According to DD-r2SCAN, Be on Si's site in α-quartz SiO2 [P3221] (net spin 0 μB at charge 0 and 1 μB at charge -1) (remark: the spin is unsure; a lower electronic state was found; such values missed their lab check) has an E_rel (q = 0, from the q = -1 geometry) of 3.67 eV and an E_rel (q = -1, from the q = 0 geometry) of 5.42 eV.
At the HSE06 level, Re on Hf's site in monoclinic HfO2 [P21/c] (net spin 0 μB at charge -3 and 1 μB at charge -4, in a metastable form at charge -3) (remark: one charge is never the lowest (negative U); a lower electronic state was found; such values missed their lab check) shows an E_rel (q = -3, from the q = -4 geometry) of 0.99 eV, a Huang-Rhys parameter for charge state -3, from the relaxed geometry of charge state -4 of 26, a ħω_eff, charge state q = -3, along the -3/-4 configuration coordinate of 31 meV, an E_rel (q = -4, from the q = -3 geometry) of 1.02 eV, a Huang-Rhys parameter for charge state -4, from the relaxed geometry of charge state -3 of 27 and a ħω_eff, charge state q = -4, along the -3/-4 configuration coordinate of 31 meV.
At the HISS level, a zirconium monovacancy in baddeleyite (ZrO2) (M_tot = 0 μ_B at q = -2, M_tot = 1 μ_B at q = -3, metastable state at q = -3) (remark: one charge is never the lowest (negative U); a lower electronic state was found; from an extrapolated curve; such values missed their lab check) shows an E_rel (q = -3, from the q = -2 geometry) of 4.86 eV.
At the HISS level, bismuth at the silicon position in beta-Si3N4 [P63/m] (total spin moment of 1 μB in the -2 charge state and 0 μB in the -3 charge state) (remark: it has rearranged away from the named sites; such values missed their lab check) shows an E_rel (q = -2, from the q = -3 geometry) of 1.50 eV and an E_rel (q = -3, from the q = -2 geometry) of 0.99 eV.
At the DD-r2SCAN level, a silicon monovacancy in 4H-SiC [P63mc] (quasi-cubic Si site, spin moment 2 μB in charge state -2 and 1 μB in charge state -3) (remark: such values missed their lab check) shows an E_rel (q = -2, from the q = -3 geometry) of 0.36 eV, a Huang-Rhys parameter for charge state -2, from the relaxed geometry of charge state -3 of 4.9, a ħω_eff, charge state q = -2, along the -2/-3 configuration coordinate of 66 meV, an E_rel (q = -3, from the q = -2 geometry) of 0.37 eV, a Huang-Rhys parameter for charge state -3, from the relaxed geometry of charge state -2 of 4.7 and a ħω_eff, charge state q = -3, along the -2/-3 configuration coordinate of 70 meV.
According to DD-r2SCAN, nickel at the gallium position in wurtzite GaN (total spin moment of 3 μB in the 0 charge state and 2 μB in the -1 charge state) (remark: such values missed their lab check) has an E_rel (q = 0, from the q = -1 geometry) of 0.56 eV, a Huang-Rhys parameter for charge state 0, from the relaxed geometry of charge state -1 of 8.9, a ħω_eff, charge state q = 0, along the 0/-1 configuration coordinate of 57 meV, an E_rel (q = -1, from the q = 0 geometry) of 0.57 eV, a Huang-Rhys parameter for charge state -1, from the relaxed geometry of charge state 0 of 9.4 and a ħω_eff, charge state q = -1, along the 0/-1 configuration coordinate of 55 meV.
At the DD-r2SCAN level, a tin substitutional paired with a platinum substitutional in Si-I (total spin moment of 0 μB in the 0 charge state and 1 μB in the -1 charge state) (remark: the spin is unsure; such values missed their lab check) shows an E_rel (q = 0, from the q = -1 geometry) of 0.11 eV, a Huang-Rhys parameter for charge state 0, from the relaxed geometry of charge state -1 of 6.4, a ħω_eff, charge state q = 0, along the 0/-1 configuration coordinate of 18 meV, an E_rel (q = -1, from the q = 0 geometry) of 0.11 eV, a Huang-Rhys parameter for charge state -1, from the relaxed geometry of charge state 0 of 6.2 and a ħω_eff, charge state q = -1, along the 0/-1 configuration coordinate of 17 meV.
According to HSE06, hydrogen at an interstitial site paired with a gallium monovacancy in InGaZnO4 [P2/m] (ordered-cation model, N↑ − N↓ equivalent to 1 μB at q = -1 and 0 μB at q = -2) (remark: one charge is never the lowest (negative U); such values missed their lab check) has an E_rel (q = -1, from the q = -2 geometry) of 0.74 eV, a Huang-Rhys parameter for charge state -1, from the relaxed geometry of charge state -2 of 26, a ħω_eff, charge state q = -1, along the -1/-2 configuration coordinate of 21 meV, an E_rel (q = -2, from the q = -1 geometry) of 1.16 eV, a Huang-Rhys parameter for charge state -2, from the relaxed geometry of charge state -1 of 36 and a ħω_eff, charge state q = -2, along the -1/-2 configuration coordinate of 28 meV.
According to HISS, As on O's site in beta-Ga2O3 [C2/m] (on the O site with 4 Ga neighbours at a mean 2.01 Å, net spin 0 μB at charge +3 and 1 μB at charge +2, in a metastable form at charge +2) (remark: it has rearranged away from the named sites; one charge is never the lowest (negative U); from an extrapolated curve; such values missed their lab check) has an E_rel (q = +2, from the q = +3 geometry) of 2.04 eV and a Huang-Rhys parameter for charge state +2, from the relaxed geometry of charge state +3 of 54.